Simulation summary

NbAl7 (Fm-3m) was studied in hybrid DFT (HSE06) (remark: doubtful: it includes the strain energy of another functional's geometry), where its enthalpy of formation equals -0.11 eV/atom.